DFT results

When the removal of one surface atom as AuCl(g) on Cl/Au(111) with 4.6 Cl atoms nm⁻² adsorbed on the originally clean surface (0.87 nm² cell) is calculated with RPBE//r2SCAN+rVV10 (remark: not checked against measurements; an upper bound), the removal energy (at the easiest site found, with any ligands taken from the surface) is 1.54 eV.
We ran PBEsol on r2SCAN geometries on one impact of a neutral 5 eV O atom on amorphous SiO2 surface with a free OH density of 1.4 nm⁻² (incident along the normal, aimed at a point 0.1 Å from the highest Si atom, on a line that passes 1.28 Å from O at the top and 1.96 Å from H 0.1 Å above the top, slab at 0 K, at the moment of the greatest force on the projectile) (remark: not checked against measurements; one trajectory, not a mean; a learned potential made the glass) and found that its potential energy (relative to the slab at rest and the projectile far away) is 1.94 eV.
When an O atom (bonded to 3 Ga at 1.82 to 1.91 Å) in amorphous multicomponent oxide with In, Ga and Zn cations in a mole ratio of 2:3:1 (defect-free, quenched sample 6) is calculated with LAK on r2SCAN geometries (remark: such values missed their lab check; a learned potential made the glass), the quadrupole coupling C_Q of ¹⁷O is 4.67 MHz.
When a 6-layer stack of MoS2 in AbA CaC AbA CaC AbA BcB stacking (sites lettered from the bottom, anions in capitals) is calculated with optB86b-vdW (remark: not checked against measurements), the lattice constant (fixed at the lone layer's) is 3.161 Å, the electrostatic potential step (vacuum above minus below) is -59.4 mV and the out-of-plane 2D polarization (positive upward) is -0.526 pC/m.
When Ba-doped tetragonal (P42/nmc) Hf0.75Zr0.25O2 with Ba on 3.12% of cation sites and compensating vacancies on 1.56% of O sites (stress-free, one quasi-random Hf23Zr8BaO63 cell) is calculated with HSE06 on r2SCAN+rVV10 geometries (remark: the same calculation in r2SCAN+rVV10 missed its lab check; the tetragonal cell is distorted, and is tetragonal only on average), the energy relative to the polar Pca21 phase is 45.1 meV per formula unit.
We ran PBEsol ΔSCF on HSE06 geometries on an O atom (bonded to 3 Zr at 2.02 to 2.25 Å; 4.0 Å from the defect's centre; 4.8 Å into the amorphous ZrO2 from the interface) at interstitial H (charge -1; 2.0 Å into the amorphous ZrO2 from the interface) in a stack of amorphous ZrO2 on amorphous Al2O3 (remark: atoms' shifts narrowly missed their lab check; one small model of the interface) and found that its core-level O 1s binding-energy shift (relative to the same atom without the defect) is -0.33 eV, its initial-state part of the O 1s shift (relative to the same atom without the defect) is -0.28 eV and its final-state (screening) part of the O 1s shift (relative to the same atom without the defect) is -0.05 eV.
When a C atom (in C11H13Hf; bonded to 3 H and Hf) of reacted HfCp2Me2 (split into C11H13FHf (with F from the slab, with no bond to the surface) and CH3 (on Si)) on β-Si3N4(0001) with 6.0 F and 6.0 NH per nm² (coverage 0.67 per nm²) is calculated with PBEsol ΔSCF on r2SCAN+rVV10 geometries (remark: its lab check passed, but had no case like this; other products may be lower), the core-level C 1s binding energy (from the vacuum level of the adsorbate-free surface, calibrated to one measured line) is 288.48 eV.
When Ca diffusing by the vacancy mechanism in Ag in Fm-3m (on Ag's site, paired with a vacancy of Ag) is calculated with DFT-r2SCAN, the Bader charge of Ca (at the transition state) is 1.37 e, the magnetic moment of Ca (at the transition state) is 0 μB, the relaxation volume (at the transition state) is 7.8 Å³ and the shortest Ca-Ag distance (at the transition state) is 2.90 Å.
When ZnTe (F-43m) with Sb replacing 3.12% of the Te atoms (5.6×10²⁰ cm⁻³) (periodic array of neutral dopants, at the undoped r2SCAN+rVV10 lattice, no spin-orbit coupling) is calculated with DFT-r2SCAN (remark: not checked against measurements), the Fermi level below the valence band edge (undoped host with as many holes in jellium) is 0.160 eV.
We ran RPBE//r2SCAN+rVV10 on the removal of one surface atom as GeH4(g) on initially bare Si0.5Ge0.5(100), with buckled dimers (p(2×2)), after adsorbing 13.1 H per nm² (1.23 nm² cell) (remark: not checked against measurements; a rebuilt layer, which a real surface needn't reach; an upper bound; one random arrangement of the alloy) and found that its removal energy (at the easiest site found, with any ligands taken from the surface) is 0.15 eV.
When atomic N adsorbed on fluorinated hexagonal La2O3(0001), with 15.0 F per nm² (coverage 0.83 per nm²) is calculated with ωB97M-V//r2SCAN+rVV10 (remark: not checked against measurements; one of several forms of this termination; the surface is metastable, as it has a lower form; a bond of the surface opens), the adsorption energy (negative if bound) is -1.86 eV and the adsorption energy (against half a free N2 molecule) is 3.15 eV.
We ran B3LYP-D4/C-PCM on the second transition state in the aqueous cleavage of the Ga-O bond of Ga(OH)2(H2O)-OIn(OH)2(H2O) (a cluster model of an oxide of In, Ga, Zn or Sn, such as IGZO or ITO) by HF with H3O⁺ (3 further explicit waters, etchant at 1 mol/L, its parts already together, a path on which the metal first binds the new group; at this point: Ga-O breaks) and found that its Ga-O distance (bond to the leaving group) is 2.904 Å and its magnitude of the imaginary frequency is 71 cm-1.
We ran DFT-r2SCAN on a Zn atom (bonded to 4 O; to 5 O without the defect; 2.29 Å from the defect) at an O vacancy with one H 2.4 Å away (charge -1; as H on metal; the missing O was bonded to 4 Zn; the metals nearest to the vacant site are Zn at 1.6 Å, Zn at 1.6 Å, Zn at 1.8 Å, Zn at 2.3 Å and Zn at 3.2 Å) in amorphous ternary oxide containing gallium and zinc in a mole ratio of 1 to 5 (remark: such values missed their lab check; a learned potential made the glass; the structure isn't a minimum in HSE06; it may ionize in a larger cell; metals trap two of the electrons, and in HSE06 such forms are almost never as stable as charge +1) and found that its quadrupole coupling C_Q of ⁶⁷Zn is 16.9 MHz and its field-gradient asymmetry η is 0.85.
We ran r2SCAN+rVV10 on the band of the antisymmetric Mo-O stretch of O bonded to Mo (one mode per cell) at the reacting site before the step O-H* + O-MoO2Cl* → (O)2MoO2* + HCl (earlier: MoO2Cl2 binds at O-H and loses Cl as HCl) on amorphous InGaZnO4 with 6.9 OH per nm² (1.2 nm² cell) (remark: one small patch, and a learned potential made the glass) and found that its mean length of the stretching bonds is 1.708 Å and its Cartesian force constant between the bond's two atoms (along the bond) is 43.3 eV/Å².
When a surface Co atom (bonded to 9 Co, and to C of the adsorbate; 0.1 Å above the adsorbate-free surface's top heavy atom) beside intact adsorbed W(CO)6 on bare Co(0001) (coverage 1.19 per nm²) is calculated with RPBE ΔSCF on r2SCAN+rVV10 geometries (remark: its lab check passed, but had no case like this; at best metastable, as a reacted form is lower; about the mean of a spin-split line), the core-level Co 2p3/2 binding-energy shift (relative to the substrate's own line) is 0.10 eV.
When an O atom (bonded to 3 Ga; 3.87 Å from the defect) at interstitial H (charge -1; as H on metal; nearest metals Ga at 1.6 Å, Ga at 2.0 Å, Ga at 2.7 Å, Ga at 2.9 Å and Ga at 2.9 Å) in Ga2O3 with an amorphous structure is calculated with LAK on r2SCAN geometries (remark: such values missed their lab check; a learned potential made the glass; usually not the lowest form at this charge), the quadrupole coupling C_Q of ¹⁷O is 3.87 MHz.